Task: estimate the B3LYP-D4/C-PCM result for the second intermediate in the aqueous cleavage of the Si-O bond of Si(OH)3-OSn(OH)3 (a cluster model of a silicate of Sn) by F⁻ (3 further explicit waters, etchant at 1 mol/L, associative path; at this point: adduct).
Answer: Si–O distance to the leaving group 1.828 angstrom, length of the new Si-F bond 1.724 angstrom and angle subtended at the central atom by the added group and the leaving group 177 deg

Q: What does HSE06 on r²SCAN geometries give for a Zn atom (neighbours O at 1.89, 1.98 and 2.00 Å; nearest metal Ga at 2.78 Å; 2.04 Å from the defect) at an O vacancy (charge +1; the missing O was bonded to 1 Ga and 2 Zn; nearest metals Ga at 1.5 Å, Zn at 2.0 Å, Zn at 2.0 Å, Ga at 2.9 Å and Ga at 3.0 Å) in amorphous InGaZnO4 (cooled at 3 K/ps) (remark: not checked against measurements; a learned potential made the glass; the isotropic part lacks core polarization; this form is never the stable one in HSE06)?
A: The isotropic ⁶⁷Zn hyperfine coupling constant is 86.0 MHz, the ⁶⁷Zn hyperfine coupling A_xx (smallest-magnitude principal value) is 78.0 MHz, the principal ⁶⁷Zn HFCC (middle in magnitude) is 80.0 MHz and the ⁶⁷Zn hyperfine coupling A_zz (largest-magnitude principal value) is 100 MHz.

Task: estimate the scalar-relativistic r²SCAN result for an isolated pair of neutral Ar atoms (lowest electronic state found, relative to the separate atoms) (remark: this method missed its lab check on noble gases' repulsion below 80 eV).
Answer: interatomic potential energy U(r) at r = 0.15 Å 11299.5 eV, interatomic potential energy U(r) at r = 0.2 Å 6495.6 eV, interatomic potential energy U(r) at r = 0.25 Å 4147.3 eV, interatomic potential energy U(r) at r = 0.3 Å 2860.1 eV, interatomic potential energy U(r) at r = 0.35 Å 1976.3 eV and interatomic potential energy U(r) at r = 0.4 Å 1404.8 eV

Q: What does r²SCAN+rVV10 give for an unsupported (111) nanosheet comprising 5 cationic layers of orthorhombic Pca21-HfO2 (polar axis c, at +3% biaxial strain, with 1 × (OH⁻ added on the positive face and H⁺ added on the negative face) per 48 Å² cell) (remark: not checked against measurements)?
A: The polar displacement in the middle of the film as a fraction of the bulk value, along the bulk displacement direction is 108 %, the mid-film cation–anion polar displacement (in-plane magnitude) is 0.220 angstrom and the polar shift of the cation sublattice against the anion sublattice at the slab center, toward the positive face is 0.164 angstrom.

Q: What does rev-vdW-DF2//r²SCAN+rVV10 give for the reaction H(surface) + HCl(g) → Cl(surface) + H2(g) on partially Cl-substituted Si(111):H (one H per top Si atom, 7.8 H nm⁻² exchanged for Cl) (1.15 nm² cell) (remark: r2SCAN+rVV10 missed its lab check on metals)?
A: The coverage-averaged reaction energy, 0 → this coverage is -0.81 eV and the avg. reaction energy, initial coverage 5.2 nm⁻², final coverage as stated is -0.74 eV.

Q: What does ωB97M-V/C-PCM//B3LYP-D4 give for the aqueous cleavage of the Si-H bond of Si(OSiH3)2(SiH3)-H (a cluster model of silicon's native oxide) by water (3 further explicit waters, in pure water, associative path) (remark: this method missed its lab check)?
A: The Gibbs free energy barrier at 25 °C (largest rise from the reactants or any preceding minimum) is 105.2 kJ mol⁻¹ and the log10 of the reaction rate per bond in 1/s from the Eyring equation for pure water at 25 °C is -5.6.

Task: estimate the PBEsol result for a (110) superlattice of rutile TiO2 and SnO2 (1 and 3 cation planes in turn, stress-free) (remark: not checked against measurements).
Answer: energy above the phase-separated mixture of 0.25 rutile TiO2 and 0.75 rutile SnO2 61.4 meV per formula unit

Q: What does scalar-relativistic PBE0 give for a single gas-phase pair of neutral Mg and As atoms (lowest electronic state found, classical scattering by the repulsive part of the potential, by centre-of-mass energy) (remark: not checked against measurements)?
A: The transport cross section at 100 eV is 3.08 Å², the transport cross section at 300 eV is 1.78 Å², the transport cross section at 1000 eV is 0.884 Å² and the transport cross section at 3000 eV is 0.403 Å².

Q: What does PBEsol on rescaled r²SCAN geometries give for a free-standing 0.56 nm diameter [111] nanowire of RuSi [Pm-3m] (10 atoms per repeat, as Ru5Si5) (remark: this method missed its lab check on elements' work functions)?
A: The Φ is 4.56 eV.

Task: estimate the r²SCAN+rVV10//rev-vdW-DF2 result for Al(CH3)Cl/RhAl(110) with mixed Al/Rh termination (remark: the same calculation in rev-vdW-DF2 missed its lab check).
Answer: formation energy referenced to solid Al and gas-phase CH4, HCl and H2 -2.26 eV

Task: estimate the RPBE//rev-vdW-DF2 result for the Rh(211)-mediated conversion of Rh(acac)(CO)2* to Rh(CO)2* and acac* (acac: acetylacetonate).
Answer: transition-state energy relative to the adsorbed reactant 0.39 eV and transition-state level on the energy profile, with the gas-phase reactant as zero -1.30 eV

Q: What does transition-state theory on PBE0-D3(BJ) give for the gas-phase reaction HfEt(NMe2)3 → HfH(NMe2)3 + C2H4 (remark: not checked against measurements)?
A: The log10(k∞/s⁻¹) at 200 °C is -3.9, the log10(k∞/s⁻¹) at 300 °C is -1.0 and the log10(k∞/s⁻¹) at 400 °C is 1.1.

Q: What does rev-vdW-DF2//r²SCAN+rVV10 give for the reaction MoO2Br2 → MoO2Br* + Br* on amorphous WO3 with 4.1 × 10¹⁴ OH/cm² (model of W native oxide) (1.46 nm² cell) (remark: not checked against measurements; a structure isn't fully relaxed; one patch of a glass that a learned potential made)?
A: The adsorbed-product state energy with respect to the isolated reactants is -0.40 eV.

Task: estimate the r²SCAN+rVV10 result for 3-atom Ni cluster on the TiN(111) surface terminated with a monolayer of NH substituting for the next N layer (lowest flat-lying form) (remark: an idealized termination).
Answer: minimum intra-cluster Ni-Ni bond length 2.47 angstrom, shortest bond length to surface N 1.89 angstrom, sum of the Bader charges of the cluster atoms 1.22 e, net spin magnetization of the cluster by Hirshfeld partitioning 1.5 Bohr magnetons and E_adh, frozen free-cluster reference (positive = bound) 6.16 eV

Q: What does transition-state theory on ωB97M-V//r²SCAN+rVV10 give for CF3COOH adsorbed on methylated amorphous SiO2 (a model of SiOCH), with 2.8 Si-CH3 and 1.4 OH per nm² (1.45 nm² cell) (remark: not checked against measurements; one patch of a glass that a learned potential made; the slab may have a lower form)?
A: The Arrhenius parameter E_a of molecular desorption at 250 °C is 0.69 eV, the log10 of the molecular desorption rate constant in s⁻¹ at 150 °C is 9.3, the log10 of the molecular desorption rate constant in s⁻¹ at 250 °C is 10.9, the log10 of the molecular desorption rate constant in s⁻¹ at 350 °C is 11.9 and the log10 of the molecular desorption rate constant in s⁻¹ at 450 °C is 12.7.

Task: estimate the optB88-vdW//rev-vdW-DF2 result for the elementary step SiICH3* + * → SiCH3* + I* on tetragonal MoSi2(112) with Si termination (remark: the same calculation in rev-vdW-DF2 missed its lab check; the saddle is mainly another motion than the bond's breaking).
Answer: transition-state energy relative to the adsorbed reactant 0.14 eV

Q: What does PBEsol on HSE06 geometries give for substitutional Mg in C [#227] (charge -1, spin 1/2, about C3v symmetry, nucleus: C with 3 C at 1.48 to 1.49 Å and 1 Mg at 1.83 Å, 3.03 Å from the atom with the most spin, mean of 3 alike) (remark: not a gapped ground state in this method)?
A: The carbon-13 contact hyperfine coupling is 10.7 MHz, the dipolar ¹³C hyperfine coupling constant T (A∥ = a_iso + 2T) is 11.1 MHz and the Voronoi spin population of the atom is 0.092 electrons.

Q: What does r²SCAN+rVV10 give for C on S's site in free-standing monolayer 2H-MoS2 (remark: such values missed their lab check)?
A: The (0/-1) thermodynamic transition level above the valence band edge is 1.29 eV, the (0/-1) thermodynamic transition level below the conduction band edge is 0.48 eV and the ε(0/-1) − E_vac is -4.87 eV.

Q: What does HSE06 on r²SCAN geometries give for a Ga atom (neighbours O at 1.88, 1.88, 1.92, 1.93 and 2.14 Å; nearest metal Ga at 2.85 Å; 4.86 Å from the defect) at an O vacancy (charge +1; the missing O was bonded to 3 Ga; nearest metals Ga at 1.6 Å, Ga at 2.3 Å, Ga at 2.5 Å, Ga at 2.9 Å and Ga at 3.3 Å) in amorphous Ga-Zn oxide (Ga:Zn = 5:1) (remark: not checked against measurements; a learned potential made the glass; it may ionize in a larger cell; this method's Ga and In couplings were 30 to 70% too small in two measured radicals; the isotropic part lacks core polarization; this form is never the stable one in HSE06)?
A: The isotropic average Tr(A)/3 of the ⁶⁹Ga hyperfine tensor is 66.1 MHz, the ⁶⁹Ga principal hyperfine coupling (smallest in magnitude) is 64.6 MHz, the intermediate-magnitude principal value of the ⁶⁹Ga hyperfine tensor is 64.8 MHz and the largest-magnitude ⁶⁹Ga A-tensor principal component is 68.8 MHz.

Task: estimate the r²SCAN ΔSCF on r²SCAN+rVV10 geometries result for an F atom (in F5Mo; bonded to Mo, and to Ru of the surface) of reacted MoF6 (split into F5Mo (on Al and Ru) and F (on Al and Ru)) on clean RuAl(110) surface (coverage 1.00 per nm²) (remark: not checked against measurements; other products may be lower).
Answer: F 1s binding energy shift relative to F bonded to Mo in gas-phase MoF6 (work function of the adsorbate-free surface added) -4.09 eV, F 1s XPS shift due to initial-state effects, relative to Mo-bound F in MoF6 vapor, after adding the work function of the surface without adsorbate -1.36 eV and F 1s final-state shift (screening part only) vs. Mo-bonded F in MoF6(g), after adding the adsorbate-free surface work function -2.73 eV

Task: estimate the ωB97M-V//ωB97X-D3(BJ) result for the gas-phase dissociative ionization e⁻ + GaCl2(NMe2) → GaCl2 + NMe2⁺ + 2 e⁻ (remark: not checked against measurements; a ground state's spin is unsure; the ion is taken intact, though it has a lower isomer).
Answer: 0 K thermochemical limit for the reaction 11.95 eV

Q: What does a collision-limit estimate on ωB97M-V//PBE0-D3(BJ) with Lindemann falloff give for the gas-phase reaction Al(CH3CH(CH2)CH3)I2 → AlI2 + CH3CH(CH2)CH3 (remark: not checked against measurements)?
A: The log10 of an upper bound on the rate constant in s⁻¹ at 300 °C, in 100 Pa of N2 is -10.0.

Q: What does HSE06+rVV10 on r²SCAN+rVV10 geometries give for one Bi atom on a free-standing 1H-MoS2 sheet with an O impurity on one S site of the upper surface (where it lands from above, in a periodic sheet of 81 atoms)?
A: The HOMO energy referenced to vacuum at the atom-bearing face is -5.37 eV and the lowest unoccupied molecular orbital (LUMO) energy with respect to the vacuum on the atom's side of the sheet is -4.28 eV.

Q: What does ωB97M(2)//PBE0-D3(BJ) give for the gas-phase reaction Rh(iPr-amd)(cod) + NH3 → Rh(NH2)(cod) + HiPr-amd (cod: 1,5-cyclooctadiene, iPr-amd: N,N'-diisopropylacetamidinato) (remark: not checked against measurements)?
A: The ΔrH(298 K) is 153.8 kJ mol⁻¹.